aqueous [Sn(H2O)5]²⁺, roughly square pyramidal, singlet
functional: ωB97M-V/SMD//B3LYP-D4 with no outer waters
lowest Wiberg bond order from Sn to water: 0.25
highest Wiberg bond order from Sn to water: 0.33